Calculated properties

Crystal & Symmetry & Case & Functional & Result \\
\hline
Ga$_3$Co$_7$ & #12 & - & r2SCAN meta-GGA & density of states within about 0.2 eV of the Fermi level 0.603 states/eV per atom; spin polarisation near the Fermi level -44.69 %; largest spin moment on one atom 2.057 μB \\
Al$_3$Ga$_2$BAs$_6$ & #8 & +2.4% equibiaxial strain in (010), other strain components zero & DFT (PBEsol) & hole mass (harmonic mean over directions) 0.122 m_e; energy relative to the unstrained cell 14.01 meV/atom; mean in-plane stress, positive in tension 4.217 GPa \\